At the r²SCAN+U level, triclinic Cu3CdFeGaTa2O12 in P-1, #2 shows a formation energy of -1.9 eV per atom.
At the r²SCAN level, Ti4B2C2O in P-6m2 shows a formation energy of -1.5 eV per atom.
At the r²SCAN level, trigonal FeRh3Be16Al4 in P3m1, #156 shows a formation energy of -0.5 eV per atom.
At the HSE06+D3 level, trigonal WBSe2S in P3m1, #156 shows a formation energy of -0.6 eV per atom.